Computed values

Q: What does r²SCAN give for lutetium tantalate (P-42₁m)?
A: The energy relative to the Cmmm order is -48.17 meV/atom.

Q: What does EAM (force field) give for Mo1 Ta1 (I4₁/amd)?
A: The energy relative to the Cmmm order is 0.279 meV/atom.

Task: estimate the rev-vdW-DF2 result for NbMo (Pm-3m) (remark: doubtful: it includes the strain energy of another functional's geometry).
Answer: energy relative to the Cmmm order -39.88 meV/atom

Q: What does MACE-MPA-0 (machine-learned potential) give for YScIn2N4 (Imma) (Imma order with 46% unlike pairs)?
A: The energy relative to the Cmmm order is 4.749 meV/atom.